compound  symmetry  method  result
ScH2Br3  P63/mmc  r²SCAN+rVV10  H–H nearest-neighbor distance 0.74 Å; minimum scandium–bromine bond distance d_min 2.65 Å
TlY2CuSe4  Cmcm  r²SCAN+rVV10  calculated band-gap energy 0.98 eV